Simulation summary

We ran HSE06 on a (100)-oriented surface of intermetallic Ti4CrGa3 (No. 139) (4.3 Å thick film) and found that its electronic density of states near the Fermi level (within about 0.2 eV) is 0.814 states/eV per atom.

When AlTi4CNO (No. 44) is calculated with GGA-PBEsol, the electronic density of states near the Fermi level (within about 0.4 eV) is 0.300 states/eV per atom and the Ti4AlC2O–Ti4AlN2O mixing energy (P-6m2 endmembers as reference) is -26.02 meV atom⁻¹.

When a (11-20)-oriented surface of Ge2SeTe (No. 160) (6.1 Å thick film) is calculated with GW (G0W0@r2SCAN), the theoretical energy band gap is 1.58 eV.

We ran GGA-PBEsol on a (001)-oriented surface of intermetallic Nb3Ru (No. 63) (9.0 Å thick film) and found that its E_surf is 2.65 J m-2.